Compound, Symmetry, System, Functional, Directionally averaged hole effective mass (harmonic mean) [m0], Energy relative to the unstrained structure [meV atom⁻¹], avg. in-plane stress (+ = tension) [GPa]
InB3N4, P-43m, +1.5% biaxial strain in the (001) plane, DFT (r2SCAN), 0.913, 5.256, 7.204